First-principles data

Compound  Symmetry  Method  Result
Y2NiIn8  P4/mmm  r²SCAN  states at the Fermi level per eV per atom of its element (Y 4d) 0.49; states at the Fermi level per eV per atom of its element (Ni 3d) 0.46; states at the Fermi level per eV per atom of its element (In 5s) 0.091; states at the Fermi level per eV per atom of its element (In 5p) 0.24
Ca₂RhAg  #123  r²SCAN  field gradient Vzz (Ag) -0.21 ×10²¹ V/m²; field gradient's asymmetry (Ag) 0.00
CaAl₁₂Si₄O₂₇  #147  r²SCAN  gap slope with pressure 46.2 meV/GPa; calculated gap slope with log volume -10.4 eV; calculated least direct gap slope with log volume -11.6 eV; hydrostatic bulk modulus 225 GPa
NaNiZr₂F₁₁  #12  r²SCAN+U  distance to the next valence band of its spin 0.00 eV
ZrRhIn₂  #139  r²SCAN  nearest neighbours (Rh–In) 2.76 Å; nearest neighbours (Zr–Rh) 2.87 Å; nearest neighbours (In–In) 3.10 Å
LaMg₉Zn₂  #141  r²SCAN  field gradient Vzz (La) -2.36 ×10²¹ V/m²; field gradient's asymmetry (La) 0.00; quadrupole coupling size (La) 11.7 MHz; highest NQR line (La) 2.52 MHz; field gradient Vzz (Zn) -1.96 ×10²¹ V/m²; field gradient's asymmetry (Zn) 0.99
CaMg₂Cu  #129  r²SCAN  mean interband ε2 from 800 to 2500 nm 38
Fe₄Pd₁₅Sb  #123  r²SCAN  states at the Fermi level per eV per atom of its element (Fe 3d) 0.42; states at the Fermi level per eV per atom of its element (Pd 4d) 0.36; states at the Fermi level per eV per atom of its element (Sb 5s) 0.034; states at the Fermi level per eV per atom of its element (Sb 5p) 0.40
Hf3Ni12Ga  P4/mmm  r²SCAN  mean Bader basin volume (Hf) 11.9 Å³; mean Bader basin volume (Ni) 12.4 Å³; mean Bader basin volume (Ga) 11.2 Å³
PdSeO3  C2/m  r²SCAN+rVV10  electron mass within layers 0.85 m_e; electron density of states mass 2.0 m_e; effective density of conduction states at 300 K 6.9e+19 per cm³; distance to the next conduction band 1.35 eV; hole mass 2.1 m_e; hole mass within layers 1.4 m_e
FeIr₅  #38  r²SCAN  formation energy -0.01 eV per atom
Y6PtTe2  P-62m  r²SCAN+rVV10  states at the Fermi level per eV per atom of its element (Y 4d) 0.99; states at the Fermi level per eV per atom of its element (Pt 5d) 0.17; states at the Fermi level per eV per atom of its element (Te 5s) 0.006; states at the Fermi level per eV per atom of its element (Te 5p) 0.052